Calculated properties

[DFT (r2SCAN)] V5Se4 [C2/m], (20-1) surface: adsorption energy of intact H2O (r²SCAN) = -0.86 eV
[DFT-PBEsol] Ti3WC4 [#166]: crystallographic density Dx = 7.83 g/cm^3, energy above the convex hull of competing phases = 56 meV/atom, total DOS at the Fermi energy = 0.26 per eV per atom